DFT (LDA) run on CaTiO3 perovskite (1 Ti_Ca + 1 Ca vacancy per 8 f.u.), lowest arrangement found, stress-free (remark: not checked against measurements) finished: energy relative to 0.75 perovskite CaTiO3 + 0.375 rutile TiO2 = 172.3 meV per formula unit